Calculated properties

RPBE//rev-vdW-DF2 run on Ru(C2H5)Cl(CO)3* → RuCl(CO)3* + C2H5* on Ru(0001) (remark: this method puts whole depositions too far uphill; a ligand is bound by another atom than usual) finished: ΔE_rxn (species adsorbed separately) = -0.49 eV
rev-vdW-DF2 run on reaction MoCpCl2* → MoCpCl* + Cl* on Mo(110) (remark: this method puts whole depositions too far uphill) finished: ΔE_rxn (species adsorbed separately) = -0.79 eV
ωB97M-V//r²SCAN+rVV10 run on amorphous SiO2 with 4.1 OH per nm², reaction O-H* + HfCp(NMe2)3 → O-Hf(C5H5)(NMe2)2* + HNMe2 (HfCp(NMe2)3 = (cyclopentadienyl)tris(dimethylamido)hafnium) at a full inhibitor layer of 1,2,4-triazole (bound by triazole + OH* → C2H2N3* + H2O; 3.4 per nm²), 1.45 nm² cell (remark: not checked against measurements; one patch of a glass that a learned potential made; the slab has a lower form) finished: reaction energy from the separated reactants to the separated products = -0.29 eV